Computed values

[r²SCAN] Pd₇In (space group I4/mmm, no. 139): density of states at the Fermi level = 1.21 per eV per atom